## CaLa2VO6 (R-3)
PBE+U results
formation enthalpy: -3.39 eV/atom